Formula; Case; Functional; Remark; Clamped-ion permittivity ε∞,a; High-frequency dielectric constant along b; High-frequency dielectric constant along c
perovskite BaTiO3 with 1 Ta for Ti and 1 N for O in 8 formula units; lowest arrangement found, stress-free, space group Cm, pseudocubic axes a ≤ b ≤ c; LDA; the same calculation in PBEsol on the r2SCAN+rVV10 structure missed its lab check; 6.25; 6.25; 6.52
Ba4Ti3O10 member of the Ruddlesden-Popper homologous series; biaxially strained (001) film (0%), Fmm2 phase, ideal Ruddlesden-Popper axes with a ≤ b; GGA-PBEsol; the same calculation in PBEsol on the r2SCAN+rVV10 structure missed its lab check; 5.64; 5.64; 5.65
Sr-site-substituted SrTiO3 in the perovskite structure (4 Ba per 8 f.u.); one quasi-random cell, (111) film at 0% biaxial strain, space group Cc, pseudocubic axes a ≤ b ≤ c; GGA-PBEsol; "the same calculation in PBEsol on the r2SCAN+rVV10 structure missed its lab check; for one orientation of the dopants"; 6.13; 6.08; 6.08
a (100) superlattice of rutile TiO2 and ZrO2; 7 and 1 cation planes in turn, stress-free, space group P2, the ideal rutile cell's axes; PBEsol on r2SCAN+rVV10 geometries; "this method missed its lab check; the rutile cell can't hold a distortion that may lower it"; 7.12; 7.16; 8.37
(111)-stacked superlattice of MgO and ZnO, both in the sodium chloride structure; period of 1 + 1 cation planes, relaxed to zero stress, R-3m, pseudocubic frame with a ≤ b ≤ c; PBEsol on r2SCAN+rVV10 geometries; this method missed its lab check; 4.01; 4.01; 4.01
Ruddlesden-Popper Ca5Zr4O13; stress-free, space group Cmc21, the ideal Ruddlesden-Popper cell's axes a ≤ b; PBEsol on r2SCAN+rVV10 geometries; this method missed its lab check; 4.54; 4.54; 4.44
perovskite BaZrO3 with 2 Er for Zr and 1 O vacancy in 8 formula units; lowest arrangement found, stress-free, space group Pmm2, pseudocubic axes a ≤ b ≤ c; PBEsol on r2SCAN+rVV10 geometries; this method missed its lab check; 4.79; 4.71; 4.76
(111)-oriented BaTiO3/CaTiO3 perovskite superlattice; 2/2 cation-layer sequence, fully relaxed, R3 symmetry, pseudocubic axes in ascending order a ≤ b ≤ c; LDA; the same calculation in PBEsol on the r2SCAN+rVV10 structure missed its lab check; 6.20; 6.20; 6.20
perovskite-phase SrHfO3 with 2 sodium substituted for strontium and 1 oxygen vacancy for every 8 formula units; lowest-energy ordering sampled, stress-free Pm structure, pseudocubic axes labeled so that a ≤ b ≤ c; LDA; the same calculation in PBEsol on the r2SCAN+rVV10 structure missed its lab check; 4.33; 4.33; 4.26
Zn-doped rutile TiO2 (1 Zn on Ti sites and 1 on interstitial sites per 16 f.u.); most stable configuration found, cell and ions fully relaxed, Cm symmetry, ideal rutile axes (a ≤ b); PBEsol on r2SCAN+rVV10 geometries; "this method missed its lab check; the rutile cell can't hold a distortion that may lower it"; 6.78; 6.81; 8.04
perovskite-phase CaTiO3 with Nd occupying 2 of the Ca sites and Al occupying 2 of the Ti sites in 8 formula units; unstressed Pm structure, one quasi-random configuration, a ≤ b ≤ c in pseudocubic notation; LDA; the same calculation in PBEsol on the r2SCAN+rVV10 structure missed its lab check; 5.72; 5.62; 5.69
SrO in the rock-salt structure with Mg occupying 4 of the 16 Sr sites in the cell; single stress-free SQS cell, P1, axes apc ≤ bpc ≤ cpc; LDA; the same calculation in PBEsol on the r2SCAN+rVV10 structure missed its lab check; 3.82; 3.82; 3.83
Ruddlesden-Popper-type Sr4Ti3O10 with 1 K and 1 Ta substituting for Sr and Ti, respectively, per 2 formula units; lowest-energy arrangement found, stress-free, in C2, axes from the undistorted RP structure with a ≤ b; GGA-PBEsol; the same calculation in PBEsol on the r2SCAN+rVV10 structure missed its lab check; 5.45; 5.44; 5.02
anatase TiO2 with 1 Zn for Ti and 1 W for Ti in 16 formula units; lowest arrangement found, stress-free, space group Pmm2, the ideal anatase cell's axes a ≤ b; LDA; the same calculation in PBEsol on the r2SCAN+rVV10 structure missed its lab check; 6.74; 6.70; 6.03
perovskite-type PbTiO3; (111) film at 0% biaxial strain, space group Cm, pseudocubic axes a ≤ b ≤ c; GGA-PBEsol; the same calculation in PBEsol on the r2SCAN+rVV10 structure missed its lab check; 7.55; 7.55; 7.10
perovskite-phase BaTiO3 with Bi occupying 4 of the Ba sites and Sc occupying 4 of the Ti sites in 8 formula units; Cc (No. 9), one stress-free SQS cell, pseudocubic setting with a ≤ b ≤ c; LDA; the same calculation in PBEsol on the r2SCAN+rVV10 structure missed its lab check; 5.87; 5.87; 5.48
anatase-based superlattice with TiO2 and SnO2 layers parallel to the (100) plane; 2 and 1 cation planes in turn, stress-free, space group Imma, the ideal anatase cell's axes; PBEsol on r2SCAN+rVV10 geometries; this method missed its lab check; 5.73; 5.55; 5.51
perovskite-type KTaO3; (111) film at 0% biaxial strain, space group Pm-3m, pseudocubic axes a ≤ b ≤ c; PBEsol on r2SCAN+rVV10 geometries; this method missed its lab check; 5.46; 5.46; 5.46
8-formula-unit perovskite SrZrO3 supercell with 1 La_Sr and 1 K_Sr; lowest-energy ordering sampled, stress-free Pm structure, pseudocubic axes labeled so that a ≤ b ≤ c; GGA-PBEsol; the same calculation in PBEsol on the r2SCAN+rVV10 structure missed its lab check; 4.69; 4.70; 4.72
perovskite-phase BaZrO3 with 2 gallium substituted for zirconium and 1 oxygen vacancy for every 8 formula units; lowest-energy supercell configuration found, free of stress, orthorhombic Amm2, pseudocubic cell edges a ≤ b ≤ c; PBEsol on r2SCAN+rVV10 geometries; "this method missed its lab check; its symmetry isn't settled"; 4.86; 4.86; 4.74
anatase TiO2 with 1 Mg for Ti and 1 W for Ti in 16 formula units; lowest arrangement found, stress-free, space group Pmm2, the ideal anatase cell's axes a ≤ b; GGA-PBEsol; the same calculation in PBEsol on the r2SCAN+rVV10 structure missed its lab check; 6.55; 6.46; 5.92
perovskite-phase BaTiO3 with Na occupying 2 of the Ba sites and Ta occupying 2 of the Ti sites in 8 formula units; Cm (No. 8), single SQS cell at zero stress, a ≤ b ≤ c in the pseudocubic setting; PBEsol on r2SCAN+rVV10 geometries; this method missed its lab check; 5.79; 5.79; 5.51